DFT results

| crystal | space group | system | theory | remark | interstitial B–vacancy binding energy without zero-point correction (positive = attractive) [eV] | B–vacancy binding energy (relative to interstitial B, positive for attraction, with r2SCAN ZPE correction) [eV] |
|---|---|---|---|---|---|---|
| tungsten mononitride | Pm$\bar{3}$m, #221 | boron trapped by the tungsten vacancy, B next to 3 N | r2SCAN+rVV10 on rescaled r2SCAN geometries | not checked against measurements | 0.91 | 0.90 |
| zirconium nitride | Fm$\bar{3}$m, #225 | boron trapped by the zirconium vacancy, B next to 3 N | PBEsol on rescaled r2SCAN geometries | not checked against measurements | 2.28 | 2.27 |
| molybdenum mononitride | Pnma, #62 | boron trapped by the nitrogen vacancy, B next to 6 Mo | PBEsol on rescaled r2SCAN geometries | not checked against measurements | 4.41 | 4.40 |
| tantalum disilicide | P6$_{2}$22, #180 | boron trapped by the silicon vacancy, B next to 7 Si and 5 Ta | r2SCAN+rVV10 on rescaled r2SCAN geometries | not checked against measurements | 2.23 | 2.29 |